formula, system, theory, remark, result
bare GaN(10-10), "Cl atom (bonded to Ga of the surface) of reacted Si2Cl6 (split into Cl4Si2 (on Ga and N) and 2 × Cl (on Ga)), coverage 1.01 per nm²", r2SCAN+rVV10, other products may be lower, d(Cl–Ga_surf) 2.19 Å; height above the topmost non-hydrogen atom of the adsorbate-free surface 2.1 Å
(101) surface of α-cristobalite SiO2 with a single-silanol density of 4.9 nm⁻², "Cl atom (bonded to Ga; one of 5 alike) of intact adsorbed Ga2Cl6, coverage 0.61 × 10¹⁴ cm⁻²", r2SCAN+rVV10, "partly dissociated, with a bond stretched by over 18%", interatomic distance between bonded Cl and Ga atoms 2.11 Å; height above the topmost non-hydrogen atom of the adsorbate-free surface 2.1 Å